Simulation summary

## ZnZr2Sn (I4/mmm)
r2SCAN+SOC results
average volume per atom: 20 Å^3/atom

## trigonal SnSSe (P3m1)
r2SCAN+D3(BJ) results
lowest optical phonon frequency at Γ (imaginary shown as negative): 19.41 cm⁻¹

## orthorhombic HfSc₃Ir₂ (Fmm2)
DFT (PBEsol) results
bulk modulus B0: 125 GPa

## ReB2 (R-3m), +1.6% biaxial strain in the (10-10) plane
DFT (r2SCAN) results
lowest optical phonon frequency at Γ (imaginary shown as negative): 73.90 cm⁻¹